Calculated properties

Zr₅In₂Si₂ (Cmce, No. 64) was studied in r²SCAN, where its 450 nm reflectance equals 49 %, its 550 nm reflectance equals 50 %, its 633 nm reflectance equals 52 % and its 650 nm reflectance equals 52 %.

Mg₅TaIr₆ (Immm, No. 71) was studied in r²SCAN, where its 450 nm reflectance equals 48 %, its 550 nm reflectance equals 55 %, its 633 nm reflectance equals 54 % and its 650 nm reflectance equals 54 %.